- NiTiGe2Si2 [F222]: PBEsol (remark: doubtful: it includes the strain energy of another functional's geometry) formation energy -0.19 eV per atom
- In4Ga3As7 [R3m], R3m order with 29% unlike pairs: WC (remark: doubtful: it includes the strain energy of another functional's geometry) formation energy -0.24 eV per atom